Calculated properties

formula & space group & theory & cell volume per atom [Å3/atom] \\
\hline
orthorhombic LuIrB4 & Cmmm, no. 65 & DFT (r2SCAN) & 9.9 \\
tetragonal K2Na5O2Br2Cl & I4/mmm, no. 139 & DFT (r2SCAN) & 22.1 \\